DFT results

Y₅Ni₂Au (I4/mcm); r²SCAN; relative change in magnetic moment per unit volumetric strain, (dM/M)/(dV/V) 0.92; bulk modulus under hydrostatic loading 67.2 GPa
LiCu3O2 (Ibam); r²SCAN; cell volume per atom 10.9 Å³ per atom